Simulation summary

Task: estimate the RPBE//r2SCAN+rVV10 result for the reaction Zn-O-H* + HfCl4 → Zn-O-HfCl3* + HCl (next cycle's ligand exchange; following O-H* + ZnMe2 → O-ZnMe* + CH4 and then O-ZnMe* + H2O → O-Zn(OH)* + CH4; the grafted Zn is bonded to one O and one OH of the surface) on α-cristobalite SiO$_2$(101) with 4.9 Q3 silanols (single Si-OH) per nm² (1.63 nm² cell) (remark: r2SCAN+rVV10 missed its lab check on barriers).
Answer: forward reaction barrier from the adsorbed state 1.23 eV, relative energy of the transition state (zero = separated reactants) 0.26 eV, activation energy of the reverse reaction starting from the adsorbed products 0.14 eV and E$_a$,overall incl. desorption (largest energy increase from any state to a later one) 1.23 eV